Q: What does DFT (PBE) give for a 2D sheet of cadmium chloride (CdCl₂) (+1.6% biaxial strain in its plane)?
A: The minimum optical phonon frequency ω_min at the Γ point (imaginary modes negative) is 117.4 cm⁻¹.

Task: estimate the PET-OMat-S (machine-learned potential) result for PbHfO₂S [P4/mmm].
Answer: minimum optical phonon frequency ω_min at the Γ point (imaginary modes negative) -150.3 cm⁻¹

Q: What does PET-OMAD-S (machine-learned potential) give for the Hf-Ti compound HfTi₃ [P4/mmm] (+4.5% shear strain between [110] and [001])?
A: The minimum optical phonon frequency ω_min at the Γ point (imaginary modes negative) is 95.83 cm⁻¹.

Q: What does GFN1-xTB (tight binding) give for tin silicide (SnSi₃) [P3m1]?
A: The minimum optical phonon frequency ω_min at the Γ point (imaginary modes negative) is 54.75 cm⁻¹.

Task: estimate the DFT (PBE) result for 2H-CuInO₂ (+1.2% shear strain between [11-20] and [0001]).
Answer: minimum optical phonon frequency ω_min at the Γ point (imaginary modes negative) 37.97 cm⁻¹

Q: What does DFT (PBEsol) give for Al₃As₂Sb [Imm2] (-1% biaxial strain in the (001) plane)?
A: The minimum optical phonon frequency ω_min at the Γ point (imaginary modes negative) is 68.85 cm⁻¹.

Task: estimate the DFT-LDA result for tin magnesium sulfide (SnMgS₂) [P4/mmm].
Answer: minimum optical phonon frequency ω_min at the Γ point (imaginary modes negative) 92.09 cm⁻¹

Task: estimate the PET-OMat-S (machine-learned potential) result for aluminum bismuth iron oxide (AlBi₂FeO₆) [R3].
Answer: minimum optical phonon frequency ω_min at the Γ point (imaginary modes negative) 82.71 cm⁻¹

Q: What does DFT (PBEsol) give for cobalt nickel silicide (CoNiSi₄) [P4/mmm] (-4.5% biaxial strain in the (001) plane)?
A: The minimum optical phonon frequency ω_min at the Γ point (imaginary modes negative) is 213.3 cm⁻¹.

Task: estimate the optB88-vdW result for hafnium telluride (HfTe₂) [P-3m1].
Answer: minimum optical phonon frequency ω_min at the Γ point (imaginary modes negative) 94.74 cm⁻¹

Task: estimate the DFT (PBEsol) result for cubic Ag₂O (+1.6% biaxial strain in the (001) plane, other dimensions held).
Answer: minimum optical phonon frequency ω_min at the Γ point (imaginary modes negative) 43.29 cm⁻¹

Task: estimate the PET-OMAD-S (machine-learned potential) result for cubic double perovskite Ba₂YNbO₆.
Answer: minimum optical phonon frequency ω_min at the Γ point (imaginary modes negative) -91.97 cm⁻¹